{"formula": "In2CuGa3O6", "sg": "C2/m", "case": "-3% biaxial strain in the (001) plane", "xc": "MACE-MPA-0 (machine-learned potential)", "strain energy E_s [meV atom⁻¹]": 22.67, "average in-plane stress (σ_xx + σ_yy)/2 (tensile > 0) [GPa]": -10.14}
{"formula": "SrCaNI", "sg": "P-3m1", "xc": "MACE-MPA-0+D3(BJ) (machine-learned potential)", "volume per atom [Å³/atom]": 24.2}
{"formula": "SrHfO3", "sg": "Cmcm", "xc": "r2SCAN", "volume per atom [Å³/atom]": 13.5}
{"formula": "CaFe2Al3", "sg": "P4/mmm", "case": "+2.25% shear strain between [110] and [001]", "xc": "HSE06", "remark": "without LO-TO splitting", "highest optical phonon frequency at Γ [cm^-1]": 347}
{"formula": "Al3As2Sb", "sg": "I-4m2", "case": "at 4 GPa", "xc": "HSE06", "calculated E_gap [eV]": 1.69}
{"formula": "Sr3SSe2", "sg": "P-3m1", "xc": "PBEsol", "Γ-point frequency of the computational cell's topmost phonon branch [cm^-1]": 230.9}
{"formula": "K2CdSiTe4", "sg": "I-42m", "case": "+3.6% shear strain between [110] and [001]", "xc": "r2SCAN+D4", "calculated E_gap [eV]": 1.43}
{"formula": "Rb2LiScCl6", "sg": "Fm-3m", "xc": "GW (G0W0@r2SCAN)", "calculated direct gap E_g,dir [eV]": 7.235}
{"formula": "HfZr2Se3Te3", "sg": "P3m1", "case": "at 4.5 GPa", "xc": "rVV10", "remark": "without LO-TO splitting", "highest optical phonon frequency at Γ [cm^-1]": 244}
{"formula": "GeSn6C", "sg": "P3m1", "case": "+2.4% biaxial strain in the (0001) plane", "xc": "HSE03", "volume per atom [Å³/atom]": 29.7}
{"formula": "MgAg2SiSe4", "sg": "I-42m", "xc": "LDA", "hole eff. mass (directional harmonic avg.) [m_e]": 0.748}
{"formula": "BeZn3Te4", "sg": "P-4m2", "case": "+1.2% biaxial strain in the (100) plane", "xc": "LDA", "calculated E_gap [eV]": 1.55}